Computed values

## Pd3Co5 (space group #25)
PET-OMat-S (machine-learned potential) results
min. optical phonon freq. at Γ (imag. as negative): 64.53 1/cm